DFT results

O vacancy in low-density a-InGaZnO4 (density 4.75 g/cm³), structure 1, 168 atoms per cell
functional: HSE06
remark: a learned potential made the glass; not checked against measurements; the RPA puts such levels lower in energy
transition level below conduction band (+2/0, between each charge's most stable site): 0.27 eV